Calculated properties

r2SCAN+rVV10//rev-vdW-DF2 run on H2O adsorbed on Si/Ti-terminated Ti5Si3(0001) (remark: the same calculation in rev-vdW-DF2 missed its lab check on binding energies; run without spin, with rev-vdW-DF2's change with spin added; the program warned about an electronic state) finished: harmonic Gibbs free energy of adsorption at 10 Pa and 200 °C = 0.06 eV, harmonic Gibbs free energy of adsorption at 10 Pa and 300 °C = 0.28 eV, harmonic Gibbs free energy of adsorption at 10 Pa and 400 °C = 0.49 eV
HSE06 run on hexagonal lanthanum oxide, N_O center, net spin 0 μB at charge +7 and 1 μB at charge +6, in a metastable form at charge +6 (remark: it has rearranged away from the named sites; one charge is never the lowest (negative U); an unsure charge correction; the host also self-traps holes; such values missed their lab check) finished: PL FWHM (0 K, hole capture, initial charge +6) = 0.41 eV
PBE0-D3(BJ)//ωB97X-D3(BJ) run on protolytic ligand substitution of InF3(g) with CH3CH(CH3)OH(g) that produces In(CH3CH(CH3)O)F2(g) and releases HF(g) finished: 298 K reaction enthalpy = 9.6 kJ mol⁻¹
RPBE on r2SCAN geometries run on hafnium (P6_3/mmc), interstitial Fe (Fe_i) diffusion (remark: not checked against measurements; activation energies built on it missed their lab check) finished: migration barrier Em (∥ [001]) = 0.19 eV, migration barrier in all three dimensions = 0.39 eV
harmonic transition-state theory on rev-vdW-DF2 run on the reaction Mo(CH2CHCH2)Cp(CO)2* → MoCp(CO)2* + CH2CHCH2* on Mo(110) precovered with 9.1 NH per nm², 1.75 nm² cell (remark: this method missed its lab check on clean surfaces' barriers; the layer has a lower arrangement that the search missed; the layer rearranges into a higher form than its reference, and a lower one may exist; the barrier may be far too high, as the top wasn't joined to the reactant; no saddle, as the path falls straight to the products; may be too fast, as any rise to the separated fragments isn't counted) finished: log10(k1/s⁻¹), forward step, T = 200 °C = 10.3, log10(k1/s⁻¹), forward step, T = 300 °C = 10.8, log10(k1/s⁻¹), forward step, T = 400 °C = 11.1, log10 γ (reaction probability per gas-phase collision with the surface, no blocking by the layer, 300 °C) = 0.0
r2SCAN+rVV10 run on bare Ru(0001), band of the skeletal bend at Ru bonded to C and 9 Ru (mixed with the skeletal bend at CH bonded to two C, Pt and Ru; skeletal bend at C bonded to three C and Pt; one mode per cell) at the reacting site after the step Pt(MeCp)Me3 → C9H15Pt* + H* (Pt(MeCp)Me3 dissociates at a C-H bond of the ring's methyl), 1.0 nm² cell (remark: not checked against measurements; the product may have lower forms) finished: infrared intensity I⊥ (per cell, field perpendicular to the surface plane) = 3.4 km/mol
r2SCAN+rVV10//rev-vdW-DF2 run on breakup of surface-bound CH4 into an adsorbed CH3 fragment and one hydrogen adatom on the scandium/silicon-terminated (010) face of ScSi (c the shortest axis, b the longest) (remark: not checked against measurements) finished: reaction energy E_rxn, non-interacting separate adsorbates = -0.01 eV
PBEsol run on Bi_6 supported on the 0.5 ML (2×1) phase of O chemisorbed in the threefold hollows of W(110), lowest form found, unreacted with the surface (remark: the same calculation in r2SCAN+rVV10 missed its lab check; the flat form isn't level) finished: energy gain per atom on clustering of isolated adatoms (positive if clustering is favourable) = -0.18 eV, energy required to detach a single atom from the cluster onto the bare surface as an isolated adatom = 0.06 eV, average binding energy per atom of the supported cluster, free-atom reference (positive = bound) = 3.17 eV, fragmentation energy into adsorbed clusters of 3 and 3 atoms = -0.91 eV
RPBE on r2SCAN geometries run on titanium disilicide (Cmcm), Ge_Si center, the lowest of the inequivalent sites, rich limits set by the pure elements or spontaneous vacancies, ignoring other compounds (remark: not checked against measurements) finished: heat of solution of bulk germanium at the Ti-rich limit = -0.34 eV, heat of solution of bulk germanium at the Si-rich limit = 0.35 eV
PBEsol run on diffusion of the pair of substitutional S and a vacancy on Ni sites along the coincidence interface of NiAl(110) with Ru(0001), matched at 8:15 surface cells, rotated by 30°, Ru strained by -0.2% and -2.2% (remark: the same calculation in r2SCAN missed its lab check; an idealized interface; a path might leave an antisite behind; a lower path may exist) finished: ΔEm ([001]) = 3.35 eV
RPBE//rev-vdW-DF2 run on splitting of surface-bound N2H4 into 2 surface-bound NH2 fragments on the (211) face of iridium already carrying 9.1 NH per square nanometer, 1.09 nm² cell (remark: the barrier may be too high, as the path starts above the reactants' lowest state; the saddle has no imaginary mode on a rigid slab; the layer rearranges into a higher form than its reference, and a lower one may exist; the barrier may be too low, as DFT didn't follow the whole path) finished: reaction barrier measured from the adsorbed reactant = 1.14 eV, ΔETS relative to the clean surface (gas-phase reference for both) = 2.04 eV
RPBE on r2SCAN+rVV10 geometries run on short-circuited Ir(111)/Hf0.5Zr0.5O2(111)/Ir(111) capacitor with the film in the ferroelectric Pca2_1 phase, 6 cation planes thick, ordered alloy, fcc Ir strained to fit the film, abrupt single-domain model, polarization counted from cubic fluorite, polarized from bottom to top, with one O vacancy just above cation plane 4 from the bottom (by its place in the cubic fluorite), on a site that is fourfold in the bulk, one per 45 Å², neutral cell (remark: not checked against measurements) finished: vacancy creation energy referred to O2 at 0 K, with no correction = 5.40 eV
harmonic transition-state theory on optB88-vdW//rev-vdW-DF2 run on SiHCl3* → SiCl3* + H* on Br-precovered, Si-terminated tetragonal WSi2(112) (6.4 Br/nm²), 1.24 nm² cell (remark: the same calculation in rev-vdW-DF2 missed its lab check on clean surfaces' barriers; the surface itself rearranges; the layer has a lower arrangement that the search missed; the barrier may be too high, as the path starts above the reactants' lowest state; the layer rearranges into a higher form than its reference, and a lower one may exist; may be too fast, as any rise to the separated fragments isn't counted) finished: log10(k1/s⁻¹), forward step, T = 200 °C = -4.4, log10(k1/s⁻¹), forward step, T = 300 °C = -1.5, log10(k1/s⁻¹), forward step, T = 400 °C = 0.5
HSE06 on r2SCAN+rVV10 geometries run on 2H-WSe2 (P63/mmc) with Zr on 4.17% of the W sites (6.7×10²⁰ cm⁻³), bulk layered crystal, periodic array of neutral dopants, at the undoped r2SCAN+rVV10 lattice, no spin-orbit coupling (remark: not checked against measurements; its carriers are neither clearly free nor bound) finished: doping-induced shift of the lowest level of the split conduction band edge = -0.021 eV, spectral weight of the lowest level of the split conduction band edge = 36 %, doping-induced energy shift of the second level from the bottom of the split CB edge manifold = 0.052 eV, CB-edge spectral weight in the 2nd-lowest split level = 32 %, dopant-induced energy shift of the third-lowest level arising from conduction-band-edge splitting = 0.126 eV, spectral weight of the third-lowest component of the split conduction band edge = 28 %
ωB97M-V/SMD//B3LYP-D4 run on the aqueous cleavage of the Si-Si bond of SiH(OH)-Si on an edge of a ten-atom cage cut from silicon and capped with H, as on a (100) face (a cluster model of silicon) by water (helped by H3PO4), 3 further explicit waters, etchant at 1 mol/L, associative path (remark: this method missed its lab check) finished: G_rel of the reactant complex (RC) at 25 °C, with the infinitely separated reactants set to zero = 10.9 kJ mol⁻¹, Gibbs free energy of the first intermediate (adduct) relative to the separated reactants at 25 °C = 89.6 kJ mol⁻¹, Gibbs free energy of TS2 (Si–Si bond cleavage) relative to the separated reactants at 25 °C = 93.6 kJ mol⁻¹, Gibbs free energy of the second intermediate (bond cleaved, new group on the central atom) relative to the separated reactants at 25 °C = 77.5 kJ mol⁻¹, Gibbs energy ΔG of transition state 3 (involving 2 hydrogen transfers) at 25 °C referenced to the reactants at infinite separation = 78.0 kJ mol⁻¹, G_rel of the product complex (25 °C, reference: infinitely separated reactants) = -51.2 kJ mol⁻¹
binary-encounter-Bethe (BEB) theory on G0W0 levels//ωB97X-D3(BJ) run on gaseous ZnMe(CH2tBu), name: methyl(neopentyl)zinc (remark: this method missed its lab check) finished: maximum total EI cross section = 21.1 Å²
r2SCAN+rVV10 run on SiH2Cl2 adsorption on GaN(0001) with F coverage of three quarters relative to the top Ga atoms, coverage 0.95 per nm², intact (remark: not checked against measurements; the slab has an unscreened polarization field; at best metastable, as a reacted form is lower in r2SCAN+rVV10; a bond of the surface opens) finished: adsorption energy, negative when adsorption is favourable = -1.41 eV
r2SCAN with a full core hole run on amorphous Ga-Zn-O with Ga:Zn = 1:2, O atom (neighbours Ga at 1.92 Å (which has 5 O), Zn at 1.93 Å (4 O), Zn at 1.94 Å (4 O)), defect-free, quenched sample 2, 1 eV broadening, energy scale calibrated to ZnO's measured peak (remark: such values missed their lab check; a learned potential made the glass) finished: O K-edge onset energy (σ = 0.25 Mb) = 531.71 eV, center of gravity of the O K-edge absorption from 528 to 548 eV = 538.78 eV, photon energy of the 1st of 3 absorption maxima at the oxygen K edge = 533.6 eV, energy of the 2nd of 3 peaks in the O K-edge XANES = 537.9 eV, O K-edge absorption peak energy (3rd of 3 peaks) = 545.9 eV
r2SCAN on r2SCAN+rVV10 geometries run on hydroxylated α-Al2O3(0001) termination with 15.3 μ-OH/nm², surface O atom (bonded to H and 2 Al, and to Al of the adsorbate; donating 2 H bonds to O; 0.1 Å below the adsorbate-free surface's top heavy atom; one of 2 alike) beside the adsorbed product of the step O-AlH2(NEtMe2)* + H2O → O-AlH(OH)(NEtMe2)* + H2 (earlier: AlH3(NEtMe2) binds at O-H and loses H as H2), coverage 0.73 per nm² (remark: the product may have lower forms) finished: ground-state q_Bader(O) = -1.56 e, Bader atomic charge q(O) in the core-hole final state, hole charge counted = -0.97 e, range of initial-state O 1s core-level shifts among like atoms (max − min) = 0.26 eV
r2SCAN+rVV10 run on α-cristobalite SiO2(101) with 4.9 single silanols per nm², reaction O-Zr(NMe2)3* + OH → O-Zr(NMe2)2(OH)* + NMe2 (ligand's substitution by a radical; following O-H* + Zr(NMe2)4 → O-Zr(NMe2)3* + HNMe2; the grafted Zr is bonded to one O and one OH of the surface), 1.63 nm² cell (remark: the starting surface has a lower form) finished: ZPE(separated products) − ZPE(separated reactants) = 0.00 eV
ωB97X-D3(BJ) run on transition state of the gas-phase ligand exchange SiHCl3 + Si(CH3)3(N(CH3)2) → SiHCl2N(CH3)2 + SiCl(CH3)3, singlet path finished: length of the developing silicon–chlorine bond = 2.40 Å, Mayer bond order (MBO) of the Si–Cl bond being formed = 0.57
r2SCAN run on cobalt disilicide (Fm-3m), Al on Si's site near Si on Co's site (remark: not checked against measurements) finished: formation-energy difference from Al_Co = -0.54 eV
HSE06//r2SCAN+rVV10 run on 0.8 O per nm² adsorbed on Ge(100)-(2×1) with both atoms of every dimer singly capped by Cl, reaction H2O(g) → O(surface) + H2(g), 1.28 nm² cell (remark: r2SCAN+rVV10 missed its lab check on metals; a rebuilt layer, which a real surface needn't reach) finished: mean reaction energy between zero coverage and this coverage = 0.29 eV
RPBE//r2SCAN+rVV10 run on initially bare NbN(100), after replacing 10.3 N per nm² by 3 F each, removal of one surface atom as Nb(g), 0.78 nm² cell (remark: not checked against measurements; a rebuilt layer, which a real surface needn't reach; an upper bound; the slab may be too thin) finished: E_removal (easiest site found, any ligands from the surface) = 7.78 eV